DFT results

Calculations on Sc5Si3 (P6_3/mcm) (element: Si, rich: Si) with DFT (r2SCAN) yield a surface energy of the lowest termination of the easiest face at the Si-rich limit of 1.35 J/m² and a share of Si in the easiest face as seen from above at the Si-rich limit of 40 %.